First-principles data

When orthorhombic Cu1 In1 Mg1 Te3 [C222₁] is calculated with HSE06, the formation energy is -0.62 eV per atom. When tetragonal Ag1 S2 Yb1 [I4₁/amd] is calculated with r2SCAN, the formation energy is -1.38 eV per atom. When tetradymite-type Bi₂Te₂Se [R-3m] is calculated with r2SCAN+rVV10, the formation energy is -0.34 eV per atom. In the lab, it shows a formation enthalpy of -112 kJ/mol, or -0.232 eV/atom. We ran r2SCAN on orthorhombic MgSO₄ (magnesium sulfate) [Cmcm] and found that its formation energy is -2.12 eV per atom. When it is measured, the formation enthalpy is -1284.9 kJ/mol (298 K). When NaClO3 [P213] is calculated with r2SCAN, the formation energy is -0.73 eV per atom. Measurements on NaClO3 (P213) find a formation enthalpy of -365.8 kJ/mol (298 K). We ran rev-vdW-DF2 on Tc2N [P63/mmc] and found that its formation energy is -0.23 eV per atom. When Th2O(PO4)2 [Cmce] is calculated with r2SCAN, the formation energy is -3.29 eV per atom. When hexagonal Mo1 Ru3 [P-6m2] is calculated with r2SCAN, the formation energy is 0.06 eV per atom. We ran r2SCAN on Sc3As2Te [I4/mmm] and found that its formation energy is -1.49 eV per atom. We ran r2SCAN on BiCuPdSe3 [P212121] and found that its formation energy is -0.37 eV per atom. When tetragonal Ba1 Ca1 Te4 [P4/nbm] is calculated with r2SCAN, the formation energy is -1.32 eV per atom. When orthorhombic Fe2 Ge1 O5 [Pnnm] is calculated with r2SCAN+U, the formation energy is -1.76 eV per atom. We ran r2SCAN on tetragonal Ge2 Pt2 Th1 [P4/nmm] and found that its formation energy is -0.99 eV per atom. We ran r2SCAN on BiNb2O6F [Imma] and found that its formation energy is -2.54 eV per atom. When orthorhombic Mg3 Se4 Zn1 [Pmn2₁] is calculated with HSE06, the formation energy is -1.27 eV per atom. We ran r2SCAN on tetragonal Ga1 In1 S4 Zn1 [I-4] and found that its formation energy is -0.86 eV per atom.